Simulation summary

compound & symmetry & case & functional & remark & Zr donor level below the conduction band minimum [eV] & depth of the deepest CTL from the closest band edge [eV] \\
\hline
InAlN2 & I-42d & Zr on Al's site & a hydrogen-like model (on r²SCAN+rVV10's band mass) & a hydrogen-like estimate & 0.03 & 0.03 \\